Task: estimate the r2SCAN+rVV10 result for a lone H2O molecule on free-standing monolayer 1H-MoS2 with a hole of one ring made by removing three Mo and three S columns (at the transition state for passing through) (remark: the empty sheet may be in a higher spin state; the gas bonds to the opening on its way, and may stay there; the molecule can also react with the sheet).
Answer: sheet deformation energy 0.00 eV

Task: estimate the r2SCAN+rVV10 result for one Ar atom on free-standing single-layer 1H-MoS2 with an opposite-face S divacancy of minimal separation (at the transition state for passing through) (remark: bonds of the sheet break open; new bonds form within the sheet).
Answer: sheet deformation energy 4.60 eV, net magnetic moment 0.00 μB, magnitude of the strongest oppositely oriented atomic moment, PAW-sphere integration 0.46 μB and largest on-site moment in the PAW sphere, magnitude 0.46 μB